Ni2Al3 (space group P-3m1), Zn-on-Ni substitution (Zn_{Ni}) | r2SCAN | Zn Bader charge -1.51 e | local magnetic moment on Zn 0 μB | Ω_rel 5.6 Å³ | nearest Zn–Al separation 2.50 Å | nearest Zn–Ni separation 2.68 Å
wurtzite aluminum nitride, Ga-on-Al substitution neighboring a Ca-on-Al substitution (Ga_{Al}–Ca_{Al}), charge 0, spin 1/2, about C1 symmetry, nucleus: N with 4 Al at 1.86 to 1.91 Å, 2.79 Å from the atom with the most spin | HSE06 | ¹⁴N isotropic hyperfine coupling constant 3.74 MHz | ¹⁴N anisotropic hyperfine constant b (A∥ = a + 2b) 3.13 MHz | CQ(¹⁴N) 0.10 MHz | local spin population from Voronoi analysis 0.054 electrons | spin-up minus spin-down s occupation in the atom's PAW sphere 0.002 electrons | PAW-sphere p spin population of the atom 0.040 electrons
*SiH2Br2 → *SiHBr2 + *H on Mo5Si3(110) (Si-terminated) | harmonic transition-state theory on r²SCAN+rVV10//rev-vdW-DF2 (remark: the same calculation in rev-vdW-DF2 missed its lab check on barriers; it probably has a faster way to split; no saddle was found on the path) | log10 k_fwd (s⁻¹) at 200 °C 13.0 | log10 k_fwd (s⁻¹) at 300 °C 13.0 | log10 k_fwd (s⁻¹) at 400 °C 13.1 | log10 of the reverse rate constant in s⁻¹ at 300 °C, per site at unit coverages 6.4 | log₁₀ of the surface reaction probability per collision from the gas phase at 300 °C 0.0
amorphous In-Ga-Zn oxide (In:Ga:Zn = 2:1:2), O atom (of a hydroxyl; neighbours Ga at 1.86 Å (which has 4 O), Zn at 2.00 Å (4 O); H at 0.975 Å; 0.97 Å from the defect) at interstitial H (charge +1; as a hydroxyl; nearest metals Ga at 2.4 Å, Zn at 2.4 Å, Ga at 2.9 Å, Zn at 3.0 Å and In at 3.3 Å) | r2SCAN (remark: such values missed their lab check; a learned potential made the glass) | ¹⁷O quadrupolar coupling constant C_Q -6.23 MHz | η (EFG) 0.83
a-GaZnO (Ga:Zn = 1:5), O atom (bonded to 4 Zn at 1.93 to 1.97 Å), no defects, quench #7 | HSE06 on r²SCAN geometries (remark: such values missed their lab check; a learned potential made the glass) | ¹⁷O quadrupolar coupling constant C_Q 1.09 MHz
theta-Al2O3 (space group C2/m), N on O's site next to Si on Al's site, charge +1, spin 1/2, on the Al site with 4 O at a mean 1.77 Å and the O site with 3 Al at a mean 1.79 Å, about C1 symmetry, nucleus: O with 3 Al at 1.76 to 1.86 Å, 2.89 Å from the atom with the most spin | DD-PBE0 on HSE06 geometries | ¹⁷O isotropic hyperfine coupling constant -3.36 MHz | anisotropic part b of the ¹⁷O hyperfine interaction (A∥ = a_iso + 2b) -3.69 MHz | electric quadrupole interaction constant eQV_zz/h of O-17 3.70 MHz | local spin population from Voronoi analysis 0.020 electrons
ZB indium phosphide, Cl in an interstitial position (Cl_{i}), at the energy minimum of the migration path | r2SCAN (remark: this method missed its lab check) | relaxation volume at charge -1, Fermi level at the top of the valence band 25.0 Å³ | ΔV_rel (q = -1, EF = EC) 11.3 Å³
SiH3CH3* → CH3* + SiH3* on silicon-terminated tetragonal MoSi2(112) with 5.6 preadsorbed I/nm², in-plane cell area 1.24 nm² | r²SCAN+rVV10//rev-vdW-DF2 (remark: the same calculation in rev-vdW-DF2 missed its lab check on clean surfaces' barriers; the barrier may be far too high, as the path may not begin at the reactant's lowest pose; the surface itself rearranges; the layer rearranges into a higher form than its reference, and a lower one may exist; the search may have missed a lower arrangement of the layer; the clean surface was searched harder than the layer; it binds differently on the clean surface) | transition-state energy relative to that on the clean surface, both referenced to the gas phase 1.02 eV
polar orthorhombic (Pca21) Hf0.5Zr0.5O2 with Lu on 6.25% of the cation sites and compensating vacancies on 1.56% of the O sites, in-plane cell vectors of the polar phase's (111) plane scaled by -2% biaxial strain, own orientation of lowest energy, one special quasi-random Hf15Zr15Lu2O63 cell | r2SCAN (remark: not checked against measurements) | min(apc, bpc, cpc) 5.039 Å | intermediate edge length of the pseudocubic cell 5.070 Å | largest pseudocubic lattice parameter 5.220 Å
hydroxylated monoclinic HfO2(-111) surface bearing 2.3 terminal OH and 2.3 bridging OH per nm², reaction O-TaCl4* + H2O → O-TaCl3(OH)* + HCl (co-reactant's ligand exchange; following O-H* + TaCl5 → O-TaCl4* + HCl; the grafted Ta is bonded to two O of the surface), in-plane supercell area of 1.31 nm² | r²SCAN+rVV10 (remark: this method missed its lab check on barriers; a higher saddle may lie on the way; the barrier may be largely the molecule's release from another site; the products lie above the transition state; the reference surface relaxed to a lower form; the saddle covers only part of the step; the surface rearranged as it relaxed) | reaction barrier with respect to the adsorbed initial state 1.19 eV | energy of the transition state with respect to the infinitely separated reactants -0.31 eV | overall energy barrier including desorption (largest rise from any state to a subsequent one) 1.61 eV
C (space group Fd-3m), Be on C's site next to N on C's site, charge +1, spin 1, about C3v symmetry, nucleus: Be with 1 N at 1.59 Å and 3 C at 1.71 Å, part of the defect, 1.71 Å from the atom with the most spin | DD-PBE0 on HSE06 geometries | isotropic ⁹Be HFCC a_iso 2.39 MHz | ⁹Be anisotropic hyperfine parameter b (A∥ = a + 2b) 1.77 MHz | e²qQ/h (⁹Be) -0.54 MHz | local spin population from Voronoi analysis 0.213 electrons
diamond cubic silicon, Cr in an interstitial position neighboring a substitutional Zn atom (Cr_{i}–Zn_{Si}), M_tot = 3 μ_B at q = +1, M_tot = 4 μ_B at q = 0 | DD-r²SCAN + one-dimensional multiphonon theory with HSE06 coupling (remark: other routes probably dominate; depends on where the coupling is taken; such values missed their lab check badly, and real capture can be far faster) | direct non-radiative multiphonon capture cross-section for holes at room temperature, defect initially in charge state 0 6.3e-20 cm²